HgAlInSe4 [C2] by DFT (PBEsol) -> ΔH_mix relative to HgIn2Se4 (I-4) and HgAl2Se4 (I-4) 0.760 meV atom⁻¹